Relaxed structures from a DFT study of gaseous Sb(NCO)3; name: tris(isocyanato)antimony

They can include metastable forms and fragments. An ion may have rearranged or come apart. Learned potentials proposed many of the starting structures.

The neutral form of Sb(NCO)3 (3 C, 3 N, 3 O and 1 Sb atoms, singlet), relaxed in ωB97X-D3(BJ):
10
pbc="F F F"
Sb 1.148 -0.172 -1.011
O -2.795 -0.235 -1.38
C -1.691 0.024 -1.633
N -0.56 0.322 -1.95
O 1.603 3.081 1.4
C 1.242 2.055 0.986
N 0.83 0.983 0.611
O -0.279 -2.228 2.097
C 0.072 -2 1.013
N 0.43 -1.83 -0.131

The cation of Sb(NCO)3 (3 C, 3 N, 3 O and 1 Sb atoms, charge +1, doublet), relaxed in ωB97X-D3(BJ):
10
pbc="F F F"
Sb 0.299 -0.156 -0.323
O 1.104 -3.029 2.337
C 0.759 -2.041 1.871
N 0.368 -0.954 1.449
O -2.89 -0.689 -2.677
C -2.232 -0.48 -1.762
N -1.599 -0.247 -0.735
O 2.243 3.334 -0.182
C 1.433 2.531 -0.068
N 0.515 1.73 0.089

The anion of Sb(NCO)3 (3 C, 3 N, 3 O and 1 Sb atoms, charge -1, doublet), relaxed in ωB97X-D3(BJ):
10
pbc="F F F"
Sb -0.448 -0.847 -0.545
O -2.915 2.025 -2.678
C -2.11 1.594 -1.908
N -1.303 1.187 -1.132
O 0.876 2.581 1.196
C 0.756 1.441 0.935
N 0.702 0.259 0.733
O 2.325 -2.909 1.957
C 1.483 -2.731 1.137
N 0.635 -2.599 0.305

The neutral form of Sb(NCO)2 (2 C, 2 N, 2 O and 1 Sb atoms, doublet), relaxed in ωB97X-D3(BJ):
7
pbc="F F F"
Sb 0.613 -0.297 -1.643
O -3.055 -1.343 -0.088
C -1.98 -0.908 -0.214
N -0.872 -0.438 -0.286
O 1.68 1.347 1.865
C 1.742 0.992 0.759
N 1.871 0.647 -0.394

The cation of Sb(NCO)2 (2 C, 2 N, 2 O and 1 Sb atoms, charge +1, singlet), relaxed in ωB97X-D3(BJ):
7
pbc="F F F"
Sb 0.439 -0.136 -1.631
O -3.074 -1.316 0.014
C -2.021 -0.896 -0.147
N -0.888 -0.431 -0.25
O 1.936 1.19 1.811
C 1.83 0.925 0.704
N 1.779 0.664 -0.501

The anion of Sb(NCO)2 (2 C, 2 N, 2 O and 1 Sb atoms, charge -1, singlet), relaxed in ωB97X-D3(BJ):
7
pbc="F F F"
Sb -0.835 0.164 1.2
O -2.438 1.548 -2.544
C -1.776 1.086 -1.665
N -1.086 0.616 -0.825
O 3.038 -1.637 1.704
C 2.037 -1.136 1.292
N 1.059 -0.642 0.838
